Simulation summary

DD-RSH-CAM, as a correction to r2SCAN gives the (110) tetragonal CdGe2MgP4 surface (I-4) an electron affinity by DD-RSH-CAM of 3.51 eV and an ionisation energy by DD-RSH-CAM at the most stable face of 5.75 eV.